DFT results

[r2SCAN meta-GGA] CdHgZn2Se4 [I-4, tetragonal]: volume = 25.7 Å³ per atom
[r2SCAN meta-GGA] Sr2AlNbO6 [I4/m, tetragonal] (remark: doubtful; without LO-TO splitting): highest zone-center phonon frequency = 849 cm⁻¹
[BEEF-vdW] Fe3PbSi2 [P-6m2, hexagonal]: formation energy = 0.17 eV per atom
[DFT-LDA] MnNi5 [Cmmm, orthorhombic]: net magnetic moment = 0.94 μB per atom
[r2SCAN meta-GGA] Sr4Au4As3P [Imm2], -1% biaxial strain in the (001) plane: energy relative to the unstrained cell = 1.171 meV/atom, mean in-plane stress, positive in tension = -0.735 GPa
[r2SCAN meta-GGA] Bi2O2Se [I4/mmm]: lowest optical phonon at the zone centre (negative if imaginary) = 15.95 cm⁻¹
[PET-OMat-S (machine-learned potential)] InGa2BSb3P [Cm] (remark: without LO-TO splitting): highest zone-center phonon frequency = 562 cm⁻¹
[HSE06 hybrid DFT] Na2BrI [R-3m, rhombohedral]: calculated smallest direct gap = 4.341 eV
[RPA@r2SCAN] AuAlSe2 [P-4m2]: formation energy = -0.38 eV per atom
[MACE-MPA-0 (machine-learned potential)] Ba2SrLa4O9 [R3, rhombohedral]: shear modulus (Hill average) = 28.82 GPa, Young's modulus (Hill average) = 77.76 GPa, elastic constant C11 = 140.7 GPa, elastic constant C12 = 75.58 GPa, elastic constant C13 = 47.36 GPa, elastic constant C33 = 152.2 GPa
[SevenNet-0 (machine-learned potential)] Mg4STe3 [Pmm2, orthorhombic]: volume = 31.1 Å³ per atom
[r2SCAN+rVV10] SnSeS4 [P2/m, monoclinic], under an applied pressure of 2 GPa (remark: without LO-TO splitting): highest zone-center phonon frequency = 356 cm⁻¹